DFT results

Within r2SCAN+rVV10, the reaction O-SiMe2(OMe)* + O3 → O-SiMe(OMe)(OOOMe)* (oxidant's insertion; following O-H* + SiMe2(OMe)2 → O-SiMe2(OMe)* + MeOH; the grafted Si is bonded to one O of the surface) on α-cristobalite SiO2(101) with 4.9 Q3 silanols (single Si-OH) per nm² (cell cross-section 1.63 nm² parallel to the surface) (remark: not checked against measurements) is found to have an adsorption energy before reaction (negative if bound) of -0.34 eV and a reaction energy (from the separated reactants to the product) of -3.06 eV.